Simulation summary

Calculations on the etch step *Ga + *OH + HF(g) + NH3(g) → *Ga-F + H2O(g) + NH3(g) (HF turning OH into H2O, with NH3 as the proton's relay, with its F going to Ga) on a-InGaZnO$_{4}$ surface, OH coverage 6.9 nm⁻² (1.16 nm^2 surface supercell) with r2SCAN+rVV10 (remark: one patch of a glass that a learned potential made; the saddle covers only a later part of the step; the surface is metastable, as it has a lower form) yield a gallium-fluorine distance in the transition-state geometry, for the bond that forms of 2.26 Å, a nitrogen-hydrogen distance in the transition-state geometry, for the bond that forms of 1.02 Å, an oxygen-hydrogen distance in the transition-state geometry, for the bond that forms of 1.14 Å, a r(F-H) at the TS, bond broken of 1.92 Å, a r(N-H) at the TS, bond broken of 1.37 Å and a r(O-Ga) at the TS, bond broken of 1.87 Å. Calculations on the etch step *GaF + HF(g) → *GaF-F + H (on 1 N) (HF splitting its H-F bond) on GaN(0001), with three F for every four top Ga atoms (initial d(N–Ga) = 1.95, 1.95, 1.95, 1.97 Å at one N site, 1.05 nm² supercell) with r2SCAN+rVV10 (remark: the polar slab has an unscreened field; the saddle covers only a later part of the step) yield a gallium-fluorine distance in the transition-state geometry, for the bond that forms of 1.91 Å, a r(F-H) at the TS, bond broken of 1.14 Å and a lower bound on ν‡, the imaginary frequency at the saddle point of 805 cm^-1.